La:HfO₂, monoclinic P21/c, with 12.5% of the cations replaced by La filling adjacent cation planes one by one perpendicular to the polar-phase a axis, and compensating vacancies on 3.12% of the O sites, stress-free, Hf28La4O62 cell / LDA (remark: not checked against measurements) / energy relative to the polar orthorhombic Pca2_1 phase: -22.3 meV per formula unit